| Formula | System | Method | Remark | Eb/n relative to isolated adatoms (positive = attractive) [eV] | ΔE for detaching one adatom to infinite separation on the surface [eV] | Energy per atom relative to the bulk metal [eV] | Eb/n relative to isolated gas-phase atoms (positive = bound) [eV] | Dissociation energy into adsorbed 4-atom and 2-atom clusters [eV] | Dissociation energy into adsorbed 3-atom and 3-atom clusters [eV] |
|---|---|---|---|---|---|---|---|---|---|
| adsorbed W cluster of 6 atoms on alpha-cristobalite SiO₂ (101) having 4.9 NH₂ sites per nm² | lowest form found, unreacted with the surface | r²SCAN+rVV10 | this method missed its lab check; may include a change of the surface itself; rests on an intact structure that is metastable against reacting with the surface; the program warned about an electronic state; the surface is metastable, as it has a lower form | 3.87 | 5.12 | 3.55 | 4.81 | 6.35 | 7.40 |